Simulation summary

With ωB97M-V//r²SCAN+rVV10, we obtain for the reaction Ga* + 3 F* + 3 CH3SH(g) → Ga vacancy + Ga(SCH3)3(g) + 3 HF(g) at a top Ga atom (originally bonded to 3 F and 2 O) on fluorinated β-Ga₂O₃ (010) surface with an F coverage of 11.6 nm⁻² (in-plane supercell area: 1.37 nm2) (remark: r2SCAN+rVV10 missed its lab check on which materials etch; the surface is metastable, as it has a lower form) a net reaction energy per atom removed of 4.47 eV.
Calculations on a Sn-on-Zr substitution in t-zirconia with DFT (r2SCAN) yield a Bader charge on Sn for defect charge state q = 0 of 2.56 e and a Bader charge on Sn for defect charge state q = -2 of 1.59 e.
With HSE06 on r²SCAN geometries, we obtain for an O atom (bonded to 2 In and 2 Zn; 2.74 Å from the defect) at an O vacancy (charge 0; the missing O was bonded to 2 Ga and 3 Zn; nearest metals Zn at 1.7 Å, Ga at 1.7 Å, Ga at 2.3 Å, Zn at 2.4 Å and Zn at 2.5 Å) in low-density a-InGaZnO₄ (ρ = 5.53 g/cm³) (remark: such values missed their lab check; a learned potential made the glass) a NQCC C_Q for ¹⁷O of 4.29 MHz.
Calculations on the reaction Mo(CO)6 → Mo(CO)5* + CO at a full inhibitor layer of CF3COOH (bound by CF3COOH + NH2* → C2O2F3* + NH3; 3.4 per nm²), less one molecule per cell, on amorphous Si₃N₄ surface with 4.3 NH₂ nm⁻² and 4.3 NH nm⁻² (surface cell area 1.16 nm², p = 10 Pa) with transition-state theory on rev-vdW-DF2//r²SCAN+rVV10 (remark: not checked against measurements; its edge-sharing tetrahedra may be unusually reactive; one patch of a glass that a learned potential made; the slab has a lower form; with estimated vibrations) yield a log k (base 10, k in s⁻¹) for the surface reaction from the adsorbed state at 250 °C of -2.6.